DFT results

Task: estimate the ωB97X-D3(BJ) result for the bimolecular oxidative-addition reaction between Mo(C₆H₆)(CO)₂(g) and SiH₂Cl₂(g) producing Mo(SiH₂Cl)(C₆H₆)Cl(CO)₂(g).
Answer: activation entropy at 298 K and 1 bar (from separated reactants, singlet path) -190.8 J/(mol K) and zero-point contribution to the activation enthalpy (from separated reactants, singlet path) 5.3 kJ/mol

Task: estimate the optB86b-vdW on r²SCAN geometries result for Au on C's site in Ta2AlC (P63/mmc) (remark: not checked against measurements).
Answer: solution energy (against bulk Au and diamond) 8.01 eV

Q: What does HSE06 hybrid DFT give for substitutional tellurium neighboring substitutional tellurium in c-Si (net spin 0 μB at charge +2 and 1 μB at charge +1) (remark: it has rearranged away from the named sites)?
A: The mass-weighted displacement ΔQ between the charge states (+2/+1) is 1.04 amu^½ Å and the largest displacement of an atom between the charge states (+2/+1) is 0.08 Å.

Q: What does r²SCAN+rVV10 give for the band of the bend of OH bonded to Si (mixed with the Si-O stretch of OH bonded to Si; the higher in wavenumber of 2 such; one mode per cell) at the reacting site after the step Hf-O-H* + SiCl4 → Hf-O-SiCl3* + HCl (earlier: HfCl4 binds at O-H and loses Cl as HCl, then H2O replaces the grafted group's Cl with OH, releasing HCl (three times)) on α-cristobalite SiO₂(101) with a single-silanol density of 4.9 nm⁻² (1.6 nm² cell) (remark: the product may have lower forms)?
A: The share of the named motion in the band is 71 %.

Task: estimate the r2SCAN meta-GGA result for an extra P atom in amorphous Hf41Si11N48 (relaxed from the largest voids, mean over sites) (remark: not checked against measurements; a learned potential made the glass).
Answer: solution energy (against bulk P) -0.88 eV

Task: estimate the optB88-vdW//rev-vdW-DF2 result for the dissociation of adsorbed Si₃H₈ into adsorbed SiH₃SiH₂SiH₂ and H on Cl-covered, Si-terminated tetragonal WSi₂(112) (8.0 Cl nm⁻²) (1.24 nm² cell) (remark: the same calculation in rev-vdW-DF2 missed its lab check on clean surfaces' barriers; the layer has a lower arrangement that the search missed; the surface itself rearranges; counts from the reactant's rearranged layer; the top may be too high, as its layer is in a higher form than the reactant's; may include a further rebuilding of the surface; any barrier to entering the layer is left out).
Answer: energy of the transition state relative to the gas-phase reactant 0.31 eV

Q: What does PBEsol on r²SCAN geometries give for the recoil ejection of H from the surface of initially bare Mo(110), then modified (added H: 21.5 per nm²) (kick along the outward normal to the H atom, which has 2 H-Mo bonds to the surface and is outermost, 0.84 nm² cell at 0 K) (remark: the same calculation in r2SCAN missed its lab check on differences between elements' cohesive energies)?
A: The frozen-atom removal energy (to take neutral H far away with every atom frozen) is 2.79 eV.

Task: estimate the r2SCAN meta-GGA result for Ru substituting for Mo at the (112)[1-10] symmetric tilt grain boundary in C11b MoSi2 (one solute atom per 0.82 nm²) (remark: not checked against measurements).
Answer: free-surface segregation energy from a substitutional site in bulk MoSi2 (negative if bound) (solute at its most stable site on either fracture surface) -1.29 eV

Task: estimate the HSE06 ΔSCF on r²SCAN geometries result for substitutional sulfur on the oxygen site neighboring substitutional strontium on the hafnium site in monoclinic HfO₂ (charge +2, on the O site with 3 Hf at 2.04 to 2.14 Å, atom: S with 2 O at 1.65 to 1.66 Å, 4 Hf at 2.47 to 3.28 Å and 1 Sr at 3.00 Å, part of the defect) (remark: such values missed their lab check, which had only other elements).
Answer: core-level S 2p binding-energy shift (relative to S on O's site at charge 0) 5.20 eV

Q: What does r2SCAN meta-GGA give for the recoil ejection of H from the surface of HCl/Ge(100) at a coverage of 4.7 HCl per nm² (starting from the clean p(2×2) buckled-dimer surface) (kick along the outward normal to the H atom, which has 1 H-Ge bond to the surface and lies 0.50 Å below the highest atom, 1.28 nm² cell at 0 K)?
A: The length of its H-Ge bond to the surface (before the kick) is 1.52 Å and the Bader charge of the kicked H (before the kick) is -0.23 e.

Q: What does RPBE on rescaled rev-vdW-DF2 geometries give for a single niobium solute atom on a substitutional site 1.5 Å below the (100) surface of tungsten (remark: the same calculation in rev-vdW-DF2 missed its lab check on pure metals)?
A: The substitution energy (Nb taken from solid Nb, W returned to solid W) is -0.19 eV and the segregation energy (from the like site 4.6 Å deep, negative if this site is favored) is -0.01 eV.

Task: estimate the r²SCAN on HSE06 geometries result for C on O's site next to Ti on Zr's site in monoclinic ZrO2 (P21/c) (charge -1, spin 1/2, on the O site with 4 Zr at a mean 2.21 Å, about C1 symmetry, nucleus: Ti with 6 O at 1.91 to 2.42 Å and 1 C at 1.99 Å, part of the defect, 1.99 Å from the atom with the most spin) (remark: transition-metal guests' couplings missed their lab check; this charge is never the stable one; the orbital term is left out, and may be large; in a test radical the isotropic part was over 25% off the all-electron value).
Answer: axial ⁴⁷Ti hyperfine coupling b (A∥ = a + 2b) -0.61 MHz

Q: What does r²SCAN+rVV10//rev-vdW-DF2 give for Sc(Me-amd)3 adsorbed on Al/Sc-terminated Al3Sc(111) precovered with 6.9 H per nm² (2.03 nm² cell, Me-amd: N,N'-dimethylacetamidinate) (remark: the same calculation in rev-vdW-DF2 missed its lab check on clean surfaces; the search may have missed a lower arrangement of the layer; it binds differently on the clean surface)?
A: The change in adsorption energy from the clean surface (positive if weaker) is 0.73 eV.

Q: What does r2SCAN meta-GGA give for α-Ga₂O₃ (R-3c) doped with Sb on 1.56% of the Ga sites (6.5×10²⁰ cm⁻³) (periodic array of neutral dopants, at the undoped r2SCAN lattice, no spin-orbit coupling) (remark: not checked against measurements)?
A: The band velocity relative to the undoped band's (corrected for the array's band folding, conduction band, at the level that one electron per dopant would reach) is 0.94, the spectral weight kept by the unfolded band (conduction band, at the level that one electron per dopant would reach) is 90 %, the share of the band on Sb (conduction band, at the level that one electron per dopant would reach) is 1.5 % and the share of the band on the replaced atom before doping (conduction band, at the level that one electron per dopant would reach) is 0.8 %.

Q: What does DD-RSH-CAM give for interstitial ruthenium in bixbyite Dy₂O₃ (remark: a lower state may be missing; less sure for a partly filled d or f shell; an unsure finite-size correction; a charge may not be stable; the carriers may be the host's own; the host's gap may be too wide; this method missed its lab check)?
A: The transition level above valence band (+6/+5) is 0.56 eV and the transition level below conduction band (+6/+5) is 6.17 eV.

Q: What does PW6B95-D3(BJ)//ωB97X-D3(BJ) give for the gas-phase ligand exchange Ta((CH3)3CN)(N(CH3)2)3 + SiH2Cl2 → Ta((CH3)3CN)(N(CH3)2)2Cl + SiH2ClN(CH3)2 (remark: not checked against measurements)?
A: The transition-state enthalpy at 298 K (relative to the separated reactants, singlet path, step 1 of 2) is -23.6 kJ/mol.